When trigonal Si2CGe (P3m1, trigonal) (biaxial ε∥ = -3%, (0001) plane) is calculated with GFN1-xTB (tight binding), the calculated band gap is 0.00 eV. When zinc-blende scandium(III) nitride (F-43m, cubic) is calculated with PBE0, the calculated band gap is 4.33 eV. As measured, ScN (Fm-3m) has a band gap of 0.9 eV. We ran PBE+D3 on orthorhombic Al3LuLa2O9 (Cmmm, orthorhombic) (at 7.5 gigapascals) and found that its calculated band gap is 3.37 eV. We ran B3LYP on trigonal Cd3SSeTe (P3m1, trigonal) and found that its calculated band gap is 1.09 eV. When tetragonal Ga4SbAs2P (P-42m, tetragonal) (lattice fixed to that of Al4SbAs2P) is calculated with mBJ, the calculated band gap is 1.00 eV. We ran PBE0@PBE on tetragonal ZnBe3O4 (I-42m, tetragonal) and found that its calculated band gap is 7.07 eV. We ran PBEsol on L12-ordered Pt3Cr and found that its calculated band gap is 0.00 eV. When Mg2Zn2SeTe3 (Pm) (+3% biaxial strain in the (001) plane, other dimensions held) is calculated with B3LYP, the calculated band gap is 1.97 eV.